First-principles data

According to r2SCAN ΔSCF on r2SCAN+rVV10 geometries, an I atom (bonded to Ti, and to 3 Ir of the surface) of intact adsorbed TiI4 on clean Ir(111) (surface concentration Γ = 0.98 nm⁻²) (remark: not checked against measurements; partly dissociated, with a bond stretched by over 18%; at best metastable, as a reacted form is lower) has a core-level I 3d5/2 binding-energy shift (relative to I bonded to Ti in gaseous titanium tetraiodide, after adding the adsorbate-free surface's work function) of -0.75 eV, an initial-state part of the I 3d5/2 shift (relative to I bonded to Ti in gaseous titanium tetraiodide, after adding the adsorbate-free surface's work function) of 1.86 eV and a final-state (screening) part of the I 3d5/2 shift (relative to I bonded to Ti in gaseous titanium tetraiodide, after adding the adsorbate-free surface's work function) of -2.61 eV. According to PBE0-D3(BJ) on r2SCAN+rVV10 geometries, one H2 molecule in amorphous GeSe (at one cell's bottleneck, centred 2.4 Å from the nearest atom of the undisturbed glass, closest contact H to Se 2.49 Å) (remark: not checked against measurements; a learned potential made the glass; the top is approximate, as no saddle converged) has an Ea for permeation (highest transition state on the easiest route through the glass vs. the free gas) of 0.23 eV and an ETS − E_min for diffusion (TS: highest point of the easiest path through the glass, min: lowest-energy site) of 0.40 eV.